Simulation summary

BiSbTe₃ [R3m] | r2SCAN+D4 (remark: doubtful: it includes the strain energy of another functional's geometry) | formation energy from the elements: -0.19 eV/atom
CsK₃I₂Br₂ [I4/mmm] | PBEsol+D3(BJ) | formation energy from the elements: -1.88 eV/atom
ZrTiSi2 [Pmc21] | GGA-PBE | formation energy from the elements: -0.82 eV/atom
ordered Sc₀.₅In₀.₅N [Cmmm] | GGA-PBE | formation energy from the elements: -0.75 eV/atom